Simulation summary

Compound, Space group, System, Method, Remark, Result
rhombohedral molybdenum diboride, -, "N_i[0] center, 24-atom simulation cell", PBEsol, -, DOS near EF (about ±0.4 eV) 0.220 states/eV per atom
monoclinic ordered Ta0.25Nb0.75S2, No. 10, -, GFN1-xTB (tight binding), -, DOS near EF (about ±0.4 eV) 0.886 states/eV per atom
rhombohedral ordered Zr0.6Ti0.4N, No. 166, -, PBE, -, DOS near EF (about ±0.4 eV) 0.383 states/eV per atom
hexagonal Laves phase TaCr2, -, -, PBE, -, DOS near EF (about ±0.4 eV) 0.963 states/eV per atom
hexagonal tantalum diboride, -, "Nb_Ta center, doped with 12.5% niobium", WC, -, DOS near EF (about ±0.4 eV) 0.315 states/eV per atom
rhombohedral TiNbC2, No. 166, "Ta_Nb center, 1 of 7 replaced", PBE, -, DOS near EF (about ±0.4 eV) 0.306 states/eV per atom
Fe2CoNi3B6, Amm2, "Cu substituting for Ni (site 2 of 2), 1 in 6", PBEsol, -, DOS near EF (about ±0.4 eV) 0.485 states/eV per atom; electron spin polarization in an energy window around EF -14.03 %; M_tot per cell 4.739 μ_B; maximum local spin moment 1.081 μ_B
trigonal Ti3Nb3Al2C4, No. 164, -, r2SCAN, -, DOS near EF (about ±0.4 eV) 0.299 states/eV per atom
rhombohedral WSiC2, No. 160, "B_Si center, 1 of 7 replaced", optB88-vdW, -, DOS near EF (about ±0.4 eV) 0.362 states/eV per atom
Ti3C2Ge, P63/mmc, "In substituting for Ge, 1 in 8", PBEsol, -, DOS near EF (about ±0.4 eV) 0.297 states/eV per atom
tetragonal ordered PtGe0.5Si0.5, No. 99, -, r2SCAN, -, DOS near EF (about ±0.4 eV) 0.169 states/eV per atom
rhombohedral TaNb3C3, No. 160, -, AM05, -, DOS near EF (about ±0.4 eV) 0.383 states/eV per atom
rhombohedral InAlAsSb, No. 160, -, optB88-vdW, -, DOS near EF (about ±0.4 eV) 0.060 states/eV per atom
tetragonal copper cobalt sulfide, No. 141, "Co_Cu[0] center, 28-atom simulation cell", LDA, -, DOS near EF (about ±0.4 eV) 0.553 states/eV per atom
silver, -, -, r2SCAN, "doubtful: the k-mesh, or the interpolation on it, may be too coarse", DOS near EF (about ±0.4 eV) 0.296 states/eV per atom
Hf2SSeTe2, P3m1, "neutral S vacancy, 24-atom cell", rev-vdW-DF2, -, DOS near EF (about ±0.4 eV) 0.368 states/eV per atom
rhombohedral Si4CGe3, No. 160, -, GFN1-xTB (tight binding), -, DOS near EF (about ±0.4 eV) 0.099 states/eV per atom
CaCu5-type YCu5, -, -, optB88-vdW, -, DOS near EF (about ±0.4 eV) 0.527 states/eV per atom
rhombohedral CdAl4, No. 166, -, r2SCAN, doubtful, DOS near EF (about ±0.4 eV) 0.343 states/eV per atom
tetragonal tricobalt tetrasulfide, No. 141, -, LDA, -, DOS near EF (about ±0.4 eV) 0.679 states/eV per atom
C49 titanium disilicide, No. 63, "v_Si[0] center (8-fold site), 30-atom simulation cell", PBEsol, -, DOS near EF (about ±0.4 eV) 0.329 states/eV per atom
SrCd2PSb, P3m1, "neutral P vacancy, 30-atom cell", PBEsol, -, DOS near EF (about ±0.4 eV) 0.151 states/eV per atom
orthorhombic ordered Zr0.25Ti0.75Si, No. 36, "As_Si center (site 3 of 3), 1 of 16 replaced", PBE, -, DOS near EF (about ±0.4 eV) 0.418 states/eV per atom
WRuIr2O8, Cmmm, -, PBE, -, DOS near EF (about ±0.4 eV) 0.399 states/eV per atom